First-principles data

Task: estimate the DFT-LDA result for intermetallic Sc3VRu4 in R-3m, rhombohedral (remark: doubtful: it includes the strain energy of another functional's geometry).
Answer: formation energy -0.5 eV atom⁻¹

Task: estimate the r2SCAN+rVV10 result for CH3BrClF in Pnma, orthorhombic.
Answer: formation energy -0.5 eV atom⁻¹

Task: estimate the r2SCAN meta-GGA result for Pt2B (platinum boride) in P4/mmm, tetragonal.
Answer: formation energy -0.1 eV atom⁻¹

Q: What does DFT (PBEsol) give for CoPdHf3Si4 in Cm?
A: The formation energy is -0.8 eV atom⁻¹.

Task: estimate the r2SCAN meta-GGA result for Cu3VSe2Te2 in I-4m2.
Answer: formation energy -0.4 eV atom⁻¹

Task: estimate the HSE06 hybrid DFT result for YRh2Si2 (yttrium rhodium silicide) in I4/mmm, tetragonal.
Answer: formation energy -1.3 eV atom⁻¹

Task: estimate the optPBE-vdW result for Cr4AgCdSe8 (chromium silver cadmium selenide) in F-43m, cubic.
Answer: formation energy -0.5 eV atom⁻¹

Q: What does rMS-RPBEl give for intermetallic Mg4Pd3Cd in R-3m, rhombohedral (remark: doubtful: it includes the strain energy of another functional's geometry)?
A: The formation energy is -0.6 eV atom⁻¹.

Q: What does MACE-MPA-0 (machine-learned potential) give for NiAg2Cu2Ir2 in P1 (P1 order with 46% unlike pairs)?
A: The formation energy is 0.2 eV atom⁻¹.

Q: What does TPSS give for MgPb4S4Se in R3m (remark: doubtful: it includes the strain energy of another functional's geometry)?
A: The formation energy is -0.7 eV atom⁻¹.

Q: What does r2SCAN meta-GGA give for LaScOS2 in P4/nmm, tetragonal?
A: The formation energy is -2.8 eV atom⁻¹.

Task: estimate the DFT-LDA result for Cs2IrF6 (cesium iridium fluoride) in P-3m1, trigonal (remark: doubtful: it includes the strain energy of another functional's geometry).
Answer: formation energy -2.4 eV atom⁻¹

Task: estimate the HSE06 hybrid DFT result for NaLiTiF6 in P312 (remark: doubtful: it includes the strain energy of another functional's geometry).
Answer: formation energy -3.4 eV atom⁻¹

Task: estimate the mBEEF result for intermetallic CoPd in Pm-3m, cubic (remark: doubtful: the run may have ended in a false, metastable or unconverged electronic or spin state).
Answer: formation energy 0.2 eV atom⁻¹

Task: estimate the DFT (PBEsol) result for Cr2MoVN4 (chromium molybdenum vanadium nitride) in P3m1, trigonal (ordered P3m1 structure with 4% unlike-atom pairs).
Answer: formation energy -0.8 eV atom⁻¹

Task: estimate the PET-OMAD-S (machine-learned potential) result for GeS in F-43m (remark: doubtful: it includes the strain energy of another functional's geometry).
Answer: formation energy 0.1 eV atom⁻¹
Experiment gives GeS (orthorhombic, Pnma) a formation enthalpy of -69 kJ/mol.